Relaxed structures from a DFT study of Ge on In's site at the In core of the 90° Shockley partial in InP (F-43m)

They can include metastable forms and reference structures, such as a clean host or a free molecule. Learned potentials proposed many of the starting structures, and made any amorphous part.

The defect in the dipole's cell (GeIn287P288, charge -1), relaxed in r2SCAN:
576
Lattice="20.4103 -20.5032 0.021 22.9027 20.5032 -0.0398 0 0 16.707" pbc="T T T"
P 21.22 -17.527 0.029
In 23.608 -16.663 0.027
P 16.274 -14.102 0.034
P 23.503 -14.107 0.012
In 18.688 -13.248 0.028
P 11.419 -10.682 0.04
P 18.67 -10.683 0.017
In 13.841 -9.808 0.016
In 21.082 -9.828 0.008
P 21.13 -7.267 0.003
In 30.658 -6.497 0
In 8.964 -6.362 0.033
In 16.334 -6.402 0.003
P 8.875 -3.792 0.031
P 16.485 -3.846 -0.003
In 3.964 -2.985 0.026
In 18.932 -2.987 -0.005
P 39.68 -0.435 -0.003
In 1.136 0.422 0.022
In 8.208 0.433 0.025
P 36.864 2.927 0.022
In 39.266 3.829 0.011
In 17.385 3.909 -0.015
P 31.889 6.349 0.035
P 17.438 6.448 -0.006
P 24.604 6.418 -0.015
In 34.319 7.225 0.024
In 19.831 7.296 -0.016
In 27.03 7.258 -0.007
P 19.835 9.844 -0.003
P 27.06 9.824 -0.004
In 15.038 10.65 0.018
In 22.234 10.699 -0.011
In 29.481 10.681 0.015
P 22.18 13.254 -0.007
P 29.452 13.251 -0.001
In 17.355 14.103 0.014
In 24.584 14.104 -0.01
P 24.459 16.659 -0.017
In 19.593 17.522 0.003
P 37.633 -3.856 0.055
In 33.006 -3.063 0.142
P 3.574 -0.441 0.074
In 37.2 0.341 0.08
In 31.894 3.76 0.088
P 14.989 13.19 0.067
In 14.589 0.581 0.198
P 33.664 -0.705 0.528
In 12.079 0.599 1.391
P 12.741 -3.7 1.914
In 12.666 -6.29 2.032
P 29.98 -0.51 1.997
P 22.944 -0.428 2.048
In 25.401 0.433 1.965
P 11.425 3.022 1.994
P 25.714 2.984 2.045
In 28.182 3.8 2.046
In 13.785 3.943 2.042
In 9.076 7.267 2.011
P 17.622 -17.514 2.128
In 20.023 -16.659 2.121
P 19.913 -14.099 2.11
P 27.088 -14.059 2.066
In 15.022 -13.281 2.125
In 22.313 -13.246 2.102
P 15.034 -10.691 2.111
P 22.28 -10.688 2.094
P 29.46 -10.696 2.057
In 31.869 -9.889 2.073
In 10.217 -9.774 2.128
In 17.459 -9.829 2.107
In 24.677 -9.825 2.087
P 31.857 -7.359 2.067
P 17.513 -7.258 2.108
P 24.707 -7.273 2.081
P 10.232 -7.18 2.117
In 19.94 -6.406 2.094
In 27.109 -6.43 2.07
P 27.197 -3.878 2.06
P 5.232 -3.817 2.123
P 20.094 -3.844 2.096
In 22.522 -2.968 2.069
In 29.595 -3.044 2.056
In 15.274 -2.934 2.059
In 36.485 -2.88 2.149
P 15.909 -0.45 2.132
In 4.82 0.43 2.14
In 18.28 0.43 2.103
In 40.874 0.432 2.073
P 4.395 2.972 2.086
P 18.507 2.986 2.073
In 35.579 3.652 2.139
In 6.746 3.904 2.05
In 20.902 3.862 2.069
P 35.514 6.284 2.101
P 21.003 6.418 2.073
P 28.249 6.377 2.071
P 13.843 6.472 2.071
In 30.688 7.221 2.13
In 16.247 7.278 2.083
In 23.408 7.283 2.073
P 16.242 9.819 2.099
P 23.436 9.841 2.079
P 30.708 9.811 2.101
In 18.629 10.69 2.085
In 25.848 10.697 2.081
P 18.573 13.237 2.088
P 25.814 13.259 2.082
In 20.962 14.1 2.082
In 28.229 14.123 2.089
P 20.834 16.648 2.074
In 23.218 17.51 2.07
P 22.885 20.059 2.064
In 34.222 -6.442 2.188
In 7.652 -2.921 2.16
P 7.291 -0.374 2.245
P 36.039 -0.398 2.192
P 33.055 2.836 2.208
P 34.152 -3.916 2.271
In 32.392 0.315 2.425
P 12.29 -0.417 3.805
In 28.814 0.419 4.025
In 28.259 -9.875 4.149
P 30.651 -4.068 4.119
In 26.083 -2.989 4.148
In 11.633 -2.884 4.085
P 26.42 -0.443 4.125
In 37.425 0.413 4.088
P 14.922 2.97 4.11
P 7.88 3.101 4.148
In 10.268 3.938 4.099
In 24.508 3.853 4.134
P 10.267 6.476 4.106
P 21.231 -17.522 4.209
In 23.624 -16.663 4.2
P 16.296 -14.082 4.209
P 23.513 -14.108 4.187
In 18.708 -13.237 4.199
In 25.903 -13.248 4.174
P 11.419 -10.686 4.209
P 18.681 -10.677 4.191
P 25.859 -10.699 4.169
In 13.828 -9.767 4.184
In 21.092 -9.826 4.183
P 21.135 -7.268 4.178
P 28.253 -7.337 4.153
P 13.852 -7.175 4.158
In 30.666 -6.583 4.155
In 16.304 -6.366 4.19
In 23.541 -6.402 4.168
In 9.026 -6.248 4.207
P 37.705 -3.866 4.186
P 16.42 -3.8 4.194
P 23.673 -3.847 4.162
P 9.065 -3.639 4.214
In 3.941 -2.994 4.202
In 18.89 -2.964 4.173
P 3.575 -0.446 4.183
P 19.343 -0.431 4.236
P 39.849 -0.433 4.224
In 1.16 0.43 4.177
In 14.687 0.401 4.188
In 21.779 0.44 4.161
P 29.361 2.938 4.165
P 22.082 2.991 4.152
P 36.913 2.965 4.226
In 17.311 3.839 4.15
In 39.308 3.858 4.182
P 31.888 6.319 4.233
P 17.409 6.395 4.166
P 24.615 6.418 4.152
In 34.315 7.22 4.176
In 12.662 7.297 4.159
In 19.804 7.265 4.16
In 27.039 7.272 4.151
P 12.649 9.831 4.159
P 19.824 9.819 4.167
P 27.079 9.845 4.163
In 15.051 10.653 4.188
In 22.222 10.685 4.167
In 29.502 10.722 4.178
P 15.024 13.188 4.222
P 22.172 13.24 4.17
P 29.507 13.307 4.17
In 17.392 14.096 4.182
In 24.574 14.094 4.168
P 24.443 16.649 4.163
In 19.661 17.522 4.179
In 31.882 3.717 4.29
In 32.953 -3.105 4.377
In 8.362 0.586 4.403
P 32.286 -0.619 5.012
In 10.854 0.593 5.644
P 30.216 -0.635 5.893
P 29.459 -10.676 6.245
In 27.121 -6.448 6.245
P 27.208 -3.896 6.236
In 29.612 -3.121 6.194
In 22.513 -2.975 6.247
P 36.25 -0.461 6.184
In 25.321 0.462 6.225
P 11.442 3.039 6.16
P 18.475 2.978 6.245
P 25.684 3.005 6.236
In 20.886 3.846 6.235
In 13.829 3.865 6.212
In 28.134 3.855 6.216
P 13.844 6.416 6.227
P 20.996 6.407 6.247
In 9.072 7.285 6.205
In 23.404 7.268 6.24
P 17.636 -17.505 6.319
In 20.039 -16.652 6.306
P 19.919 -14.093 6.291
P 27.09 -14.064 6.274
In 15.07 -13.215 6.291
In 22.323 -13.245 6.28
P 22.287 -10.687 6.272
P 15.046 -10.64 6.276
In 31.863 -9.86 6.269
In 10.215 -9.775 6.292
In 17.474 -9.812 6.276
In 24.685 -9.826 6.257
P 24.714 -7.273 6.255
P 31.857 -7.325 6.269
P 10.227 -7.183 6.292
P 17.52 -7.25 6.266
In 34.248 -6.489 6.331
In 19.945 -6.402 6.263
In 12.663 -6.298 6.271
P 5.204 -3.852 6.282
P 20.088 -3.845 6.254
P 12.73 -3.71 6.271
In 36.537 -3.009 6.272
In 7.611 -2.933 6.28
In 15.234 -2.911 6.302
P 7 -0.443 6.33
P 22.913 -0.434 6.256
In 4.634 0.424 6.318
In 18.088 0.437 6.303
In 40.981 0.456 6.291
P 4.386 2.981 6.274
In 35.676 3.843 6.299
In 6.754 3.892 6.26
P 28.232 6.417 6.251
P 35.559 6.411 6.279
In 30.673 7.249 6.289
In 16.236 7.264 6.254
P 16.242 9.809 6.272
P 23.43 9.828 6.253
P 30.701 9.83 6.271
In 18.635 10.671 6.257
In 25.843 10.678 6.252
P 18.591 13.218 6.26
P 25.801 13.239 6.255
In 20.977 14.094 6.267
In 28.214 14.097 6.252
P 20.859 16.644 6.269
In 23.243 17.517 6.266
P 22.987 20.075 6.281
P 34.206 -3.95 6.409
P 15.615 -0.37 6.426
P 33.25 2.924 6.398
In 33.916 0.432 6.711
P 10.596 -0.42 8.035
In 29.115 0.434 8.102
P 26.617 -0.43 8.221
In 10.29 3.909 8.245
P 25.882 -10.654 8.348
In 28.287 -9.82 8.335
P 28.311 -7.269 8.337
In 23.546 -6.397 8.341
In 30.715 -6.429 8.349
P 30.795 -3.869 8.323
P 16.467 -3.836 8.35
P 23.689 -3.837 8.33
In 18.914 -2.982 8.348
In 26.101 -2.96 8.307
In 11.269 -2.892 8.266
In 21.729 0.447 8.323
In 37.379 0.393 8.262
P 7.941 2.978 8.321
P 22.06 2.994 8.331
P 29.395 2.976 8.276
P 14.995 3.096 8.33
In 17.374 3.902 8.339
In 24.485 3.867 8.321
P 10.261 6.448 8.287
P 17.44 6.444 8.341
P 24.594 6.423 8.338
In 12.663 7.261 8.309
In 19.832 7.292 8.339
In 27.02 7.263 8.343
P 12.655 9.796 8.32
P 27.051 9.827 8.349
In 22.237 10.693 8.347
P 29.441 13.246 8.349
P 21.242 -17.519 8.4
In 23.629 -16.654 8.385
P 16.283 -14.085 8.385
P 23.524 -14.095 8.37
In 18.701 -13.238 8.377
In 25.905 -13.201 8.352
P 11.414 -10.663 8.391
P 18.676 -10.674 8.367
In 13.834 -9.785 8.372
In 21.089 -9.822 8.357
P 21.136 -7.261 8.352
P 13.878 -7.204 8.351
In 8.95 -6.369 8.382
In 16.324 -6.393 8.359
P 37.697 -3.913 8.365
P 8.857 -3.809 8.384
In 3.977 -2.988 8.388
P 19.316 -0.444 8.351
P 39.785 -0.445 8.352
In 1.192 0.435 8.44
In 8.207 0.407 8.388
P 36.895 2.938 8.386
In 31.887 3.768 8.418
In 39.302 3.853 8.366
P 31.886 6.356 8.379
In 34.309 7.25 8.363
P 19.837 9.841 8.351
In 15.048 10.644 8.361
In 29.473 10.679 8.36
P 15.01 13.186 8.406
P 22.187 13.247 8.357
In 17.396 14.048 8.35
In 24.591 14.099 8.351
P 24.472 16.654 8.355
In 19.647 17.5 8.354
P 3.611 -0.442 8.474
In 33.207 -3.08 8.575
In 14.537 0.59 8.589
P 33.95 -0.612 9.192
In 12.033 0.625 9.859
P 35.977 -0.614 10.165
P 12.733 -3.661 10.321
P 29.996 -0.497 10.27
In 25.375 0.445 10.309
P 11.425 3.071 10.345
P 27.093 -14.07 10.428
P 22.285 -10.683 10.443
P 29.454 -10.692 10.422
In 31.865 -9.903 10.425
In 24.684 -9.819 10.435
P 31.847 -7.372 10.422
P 24.718 -7.266 10.428
In 19.94 -6.407 10.441
In 27.121 -6.423 10.417
In 12.662 -6.263 10.412
P 27.218 -3.867 10.395
P 20.09 -3.846 10.439
In 22.515 -2.967 10.412
In 29.619 -3.041 10.395
In 15.277 -2.936 10.425
P 22.928 -0.426 10.39
P 18.499 2.983 10.429
P 25.705 2.992 10.392
In 28.168 3.816 10.394
In 6.763 3.889 10.379
In 20.896 3.862 10.428
In 13.792 3.963 10.384
P 35.504 6.314 10.441
P 20.998 6.419 10.434
P 28.243 6.388 10.421
P 13.848 6.487 10.42
In 9.074 7.273 10.376
In 16.255 7.276 10.43
In 23.405 7.281 10.433
P 16.248 9.815 10.447
P 23.435 9.84 10.441
P 30.706 9.824 10.449
In 18.636 10.682 10.444
In 25.848 10.694 10.441
P 25.816 13.257 10.445
In 20.968 14.092 10.445
In 28.232 14.12 10.445
In 23.224 17.508 10.437
P 22.865 20.057 10.443
P 17.635 -17.506 10.487
In 20.038 -16.649 10.481
P 19.914 -14.093 10.464
In 15.024 -13.271 10.472
In 22.316 -13.239 10.452
P 15.032 -10.685 10.459
In 10.216 -9.764 10.482
In 17.459 -9.829 10.457
P 17.513 -7.259 10.455
P 10.232 -7.17 10.469
In 34.23 -6.543 10.545
P 5.238 -3.818 10.487
In 36.515 -3.124 10.47
In 7.657 -2.923 10.514
P 15.86 -0.444 10.525
In 4.843 0.432 10.535
In 18.246 0.428 10.479
In 40.861 0.445 10.466
P 4.408 2.972 10.45
In 35.545 3.706 10.453
In 30.678 7.238 10.468
P 18.579 13.23 10.457
P 20.836 16.645 10.451
P 7.324 -0.369 10.648
P 33.024 2.881 10.564
P 34.167 -4.014 10.697
In 32.313 0.401 10.872
In 28.812 0.417 12.331
P 26.421 -0.442 12.448
P 12.18 -0.311 12.375
In 10.286 3.943 12.444
P 23.504 -14.106 12.541
In 18.689 -13.253 12.55
In 25.894 -13.248 12.523
P 18.672 -10.69 12.54
P 25.85 -10.701 12.522
In 28.249 -9.878 12.51
In 13.831 -9.773 12.538
In 21.083 -9.835 12.532
P 21.132 -7.276 12.524
P 28.24 -7.342 12.508
P 13.862 -7.182 12.511
In 30.656 -6.605 12.514
In 16.315 -6.376 12.543
In 23.537 -6.405 12.512
P 30.625 -4.089 12.464
P 16.439 -3.812 12.544
P 23.668 -3.849 12.499
In 18.905 -2.971 12.527
In 26.075 -2.989 12.477
In 11.601 -2.848 12.483
P 3.554 -0.452 12.548
P 39.569 -0.436 12.472
In 21.792 0.439 12.515
In 37.071 0.407 12.473
P 29.35 2.939 12.503
P 14.922 2.981 12.458
P 22.086 2.99 12.506
P 36.847 2.964 12.529
P 7.895 3.128 12.516
In 17.319 3.842 12.51
In 39.28 3.83 12.522
In 24.512 3.852 12.492
P 17.404 6.397 12.524
P 24.617 6.416 12.51
P 10.268 6.471 12.475
In 34.31 7.228 12.535
In 12.665 7.287 12.513
In 19.801 7.266 12.523
In 27.042 7.269 12.512
P 12.645 9.817 12.513
P 19.819 9.821 12.534
P 27.082 9.842 12.521
In 15.055 10.615 12.547
In 22.219 10.684 12.529
In 29.504 10.72 12.534
P 22.168 13.24 12.536
P 29.511 13.306 12.527
In 24.572 14.092 12.529
P 24.44 16.647 12.529
In 19.615 17.525 12.527
P 21.234 -17.522 12.567
In 23.625 -16.657 12.552
P 16.271 -14.107 12.556
P 11.419 -10.68 12.562
In 9.031 -6.261 12.565
P 37.67 -3.878 12.598
P 9.06 -3.648 12.574
In 3.939 -2.997 12.561
P 19.36 -0.438 12.583
In 1.136 0.428 12.552
In 14.662 0.427 12.592
In 31.845 3.78 12.642
P 31.872 6.361 12.578
P 15.024 13.144 12.592
In 17.381 14.074 12.552
In 32.921 -3.145 12.765
In 8.322 0.646 12.814
P 32.199 -0.656 13.28
Ge 10.778 0.66 14.019
P 30.159 -0.67 14.21
In 29.556 -3.161 14.536
P 11.41 2.91 14.492
In 20.009 -16.669 14.65
P 19.896 -14.108 14.642
P 27.079 -14.057 14.627
In 22.3 -13.255 14.632
In 15.063 -13.234 14.648
P 15.048 -10.66 14.624
P 22.268 -10.697 14.624
P 29.447 -10.692 14.602
In 31.853 -9.885 14.624
In 17.474 -9.824 14.63
In 24.666 -9.835 14.608
P 31.833 -7.358 14.627
P 17.528 -7.262 14.618
P 24.691 -7.284 14.605
In 27.096 -6.461 14.598
In 19.951 -6.409 14.615
In 12.675 -6.316 14.624
P 5.206 -3.853 14.638
P 20.102 -3.853 14.606
P 27.155 -3.91 14.576
P 12.763 -3.725 14.605
In 7.616 -2.954 14.634
In 22.527 -2.978 14.598
P 36.055 -0.454 14.604
P 22.945 -0.44 14.601
In 40.784 0.423 14.587
In 25.359 0.451 14.58
P 4.385 2.985 14.625
P 18.486 2.98 14.6
P 25.693 2.997 14.59
In 13.83 3.811 14.575
In 20.896 3.846 14.592
In 28.143 3.837 14.581
In 6.743 3.908 14.628
P 13.816 6.37 14.586
P 20.999 6.407 14.603
P 28.238 6.403 14.608
P 35.552 6.393 14.626
In 16.215 7.236 14.615
In 9.065 7.274 14.568
In 23.408 7.267 14.598
P 16.229 9.785 14.64
P 23.434 9.827 14.61
P 30.703 9.834 14.63
In 18.616 10.674 14.622
In 25.847 10.676 14.61
P 18.566 13.226 14.642
P 25.805 13.237 14.611
In 20.952 14.105 14.62
In 28.218 14.093 14.609
P 20.818 16.661 14.621
In 23.206 17.523 14.612
P 22.843 20.073 14.59
P 17.597 -17.519 14.655
In 10.22 -9.782 14.655
P 10.236 -7.187 14.65
In 34.225 -6.528 14.687
In 36.444 -2.989 14.672
In 15.269 -2.922 14.653
P 7.015 -0.455 14.686
In 4.637 0.432 14.655
In 18.131 0.435 14.654
P 33.192 2.965 14.716
In 35.629 3.819 14.659
In 30.673 7.254 14.659
P 34.147 -4.009 14.775
P 15.668 -0.383 14.769
In 33.63 0.45 15.051
P 10.599 -0.38 16.197
In 29.174 0.397 16.493
In 11.292 -2.899 16.559
P 26.648 -0.442 16.582
P 29.408 2.952 16.637
In 10.284 3.861 16.616
P 10.266 6.407 16.629
In 25.88 -13.21 16.705
P 25.854 -10.669 16.7
In 28.258 -9.851 16.689
P 28.259 -7.311 16.69
P 13.893 -7.231 16.693
In 23.54 -6.401 16.699
P 30.656 -3.967 16.668
P 23.686 -3.841 16.69
In 26.099 -2.965 16.672
P 19.36 -0.452 16.695
In 21.769 0.441 16.673
P 7.919 2.99 16.683
P 22.074 2.991 16.685
P 15.008 3.095 16.691
In 24.498 3.86 16.678
In 12.66 7.248 16.671
P 12.649 9.783 16.676
